gaseous SiMe(NEt2)⁺, doublet, cation of: (diethylamido)(methyl)silicon by ωB97X-D3(BJ) -> zero-point energy 4.838 eV
gas-phase reaction LaCl2I → LaCl2 + I by ωB97M(2)//PBE0-D3(BJ) (remark: not checked against measurements) -> bond dissociation enthalpy at 298 K 377.0 kJ/mol
the (130) twin boundary in C54 TiSi2, with a the shortest axis and c the longest by r²SCAN -> shortest Si-Si distance 2.39 Å, shortest Si-Ti distance 2.46 Å, shortest Ti-Ti distance 3.07 Å
pentane-2,4-dionate on the Ir(211) surface, 1.09 nm² cell, acac: acetylacetonate by rev-vdW-DF2 (remark: not checked against measurements) -> mean formation energy per adsorbate (0.9 per nm², against CH4(g), H2O(g) and H2(g)) 3.18 eV, mean formation energy per adsorbate (1.8 per nm², against CH4(g), H2O(g) and H2(g)) 3.24 eV, mean formation energy per adsorbate (2.7 per nm², against CH4(g), H2O(g) and H2(g)) 3.60 eV, mean formation energy per adsorbate (3.7 per nm², against CH4(g), H2O(g) and H2(g)) 4.20 eV
interstitial H in a stack of amorphous HfO2 and amorphous SiO2 between TiN(001) electrodes with 1.7 more O per nm², 2.3 Å from the electrode's outer plane at interface 2 (with the amorphous SiO2), 8.6×10¹³ per cm² by PBEsol (remark: one site in one model) -> number of Bader electrons that the electrode gains from the defect 0.42, Bader charge of the H atom 0.64 e
a-Si3N4 surface bearing 4.3 NH2 groups and 4.3 NH groups per nm², reaction Mo(CO)6 → Mo(CO)5* + CO at a full inhibitor layer of 1,2,4-triazole (bound by triazole + NH2* → C2H2N3* + NH3; 3.4 per nm²), less one molecule per cell,, 1.16 nm² cell by HSE06-D3(BJ)//r2SCAN+rVV10 (remark: not checked against measurements; its edge-sharing tetrahedra may be unusually reactive; one patch of a glass that a learned potential made; the slab has a lower form) -> transition-state energy (relative to the separated reactants) 0.85 eV, activation barrier (from the adsorbed state) 1.63 eV, shift of the transition-state energy by the inhibitor (inhibited less uninhibited surface, each at its best site) 0.36 eV, reaction energy (from the separated reactants to the adsorbed products) 0.13 eV, reaction energy (from the separated reactants to the separated products) 0.25 eV
reaction SiClN(CH3)2* → SiN(CH3)2* + Cl* on Si-terminated ZrSi2(021) (axes c < a < b) by harmonic transition-state theory on optB88-vdW//rev-vdW-DF2 (remark: the same calculation in rev-vdW-DF2 missed its lab check on barriers; the barrier may be too low, as DFT didn't follow the whole path) -> log10 of the forward rate constant in s⁻¹ (200 °C) 12.0, log10 of the forward rate constant in s⁻¹ (300 °C) 12.3, log10 of the forward rate constant in s⁻¹ (400 °C) 12.6, log10 of the backward rate constant in s⁻¹ (300 °C, per site at unit coverages) 4.4
InGaZnO4 with an amorphous structure, O atom (neighbours Zn at 1.97 Å (which has 4 O), Zn at 2.04 Å (3 O), Zn at 2.07 Å (4 O), In at 2.13 Å (5 O); 2.78 Å from the defect) at an O vacancy (charge 0; the missing O was bonded to 1 Ga and 2 Zn; nearest metals Zn at 1.6 Å, Ga at 1.7 Å, Zn at 1.8 Å, Zn at 2.7 Å and Zn at 3.3 Å), 1 eV broadening, energy scale calibrated to ZnO's measured peak by r2SCAN with a full core hole (remark: such values missed their lab check; a learned potential made the glass) -> peak energy of the O K-edge absorption (5th of 5 peaks) 545.8 eV
Ga(OH)2(H2O)-NHGa(OH)2(H2O) + HF2⁻ + NH4⁺ reaction (aqueous, Ga-N cleavage, GaN cluster model), 3 further explicit waters, etchant at 1 mol/L, its parts already together, a path on which the metal first binds the new group by r2SCAN-D4/SMD//B3LYP-D4 (remark: this method missed its lab check; includes the metal's uptake of water; the metal may hold too few waters; forms with a further bridge, which can be much lower, were left out) -> Gibbs energy of the product complex relative to the separated reactants (25 °C) -45.4 kJ/mol
amorphous In-Ga-Zn oxide (In:Ga:Zn = 1:2:1), O atom (bonded to 1 In, 1 Ga and 1 Zn at 1.82 to 2.12 Å), defect-free, quenched sample 1 by r2SCAN with semicore states (remark: such values missed their lab check; a learned potential made the glass) -> quadrupole coupling C_Q of ¹⁷O 4.60 MHz
amorphous 3:1:2 indium-gallium-zinc oxide, Zn atom (bonded to 4 O at 1.89 to 2.08 Å), defect-free, quenched sample 2 by LAK on r2SCAN geometries (remark: such values missed their lab check; a learned potential made the glass) -> quadrupole coupling C_Q of ⁶⁷Zn -23.6 MHz
HCOO adsorbed on Ru(0001) precovered with 1.9 (EtCp) per nm², 1.59 nm² cell by rev-vdW-DF2 -> net Bader charge on the adsorbate -0.66 e, work function change on adsorption -0.10 eV, highest harmonic wavenumber of the adsorbate 2907 cm-1